First-principles data

crystal	case	theory	remark	trap level Et(0/-1) measured from EV of the WSe2 monolayer [eV]
Se vacancy with added F near the interface of amorphous HfO2 on monolayer WSe2	distance to interface 1 = 1.6 Å, in 1L-WSe2	r2SCAN+rVV10	one site in one model; one charge is only metastable; includes a wider rearrangement of the stack; its depth differs with its charge; the same calculation in HSE06 missed its lab check	-0.50